Computed values

CsCl2N2O6 [No. 2] / r2SCAN meta-GGA / mean Bader basin volume V_Bader of Cs: 38.0 Å^3 / mean Bader basin volume V_Bader of N: 5.7 Å^3 / mean Bader basin volume V_Bader of Cl: 27.7 Å^3 / mean Bader basin volume V_Bader of O: 16.8 Å^3
Y6Ge3SeS2 [No. 12] / r2SCAN meta-GGA / bulk modulus: 73 GPa